Simulation summary

HSE06+D3(BJ) run on AuCdI₃ in C2/m, monoclinic finished: mean electron effective mass = 0.20 m_e
HISS+SOC run on Sr₄SeTeS₂ in Cmmm, orthorhombic (remark: doubtful) finished: mean electron effective mass = 0.37 m_e
AM05 run on Sr₂Ca₂Bi₂S in I4/mmm, tetragonal (remark: doubtful) finished: mean electron effective mass = 0.07 m_e
HISS run on Ca4Zn3HgAs4 in P1 finished: mean electron effective mass = 0.33 m_e
r²SCAN run on B₄P₂AsSb in R3m, rhombohedral finished: mean electron effective mass = 0.31 m_e
HISS run on HgPb₂I₂Cl₂ in Cm, monoclinic finished: mean electron effective mass = 0.32 m_e
WC run on magnesium titanium trioxide in Cmc2₁, orthorhombic (remark: doubtful) finished: mean electron effective mass = 2.04 m_e
LDA run on Sr₃AsIBr₂ in P4/mmm, tetragonal finished: mean electron effective mass = 0.28 m_e